Computed values

Compound	Case	Functional	Remark	κ_L (300 K, boundary MFP 20 nm) [W/(m K)]	κ_L (300 K, boundary MFP 100 nm) [W/(m K)]	κ_L (300 K, boundary MFP 1000 nm) [W/(m K)]
4H-CSi	Cu-for-C substitution (Cu_C), polytype 4H, quasicubic carbon site, charge-neutral with 3 unpaired electrons, 1×10^20 defects per cm³, mean over all directions	PBEsol (partly with r2SCAN force constants) + T-matrix and Boltzmann transport	the same calculation in r2SCAN missed its lab check; leaves out scattering by the defect's spin or reorientation; from a small supercell, whose images affect the defect strongly	23.5	48.2	79.4